Calculated properties

1. BaPbZr2O6 in R3: PBEsol energy of formation -2.93 eV/atom
2. Ta3WMo2 in P4/mmm: r2SCAN+SOC energy of formation -0.17 eV/atom
3. SnSSe in Pmc21: r²SCAN (remark: doubtful: it includes the strain energy of another functional's geometry) energy of formation -0.45 eV/atom
4. AgGaP₂Se₅S in P1: rev-vdW-DF2 energy of formation -0.22 eV/atom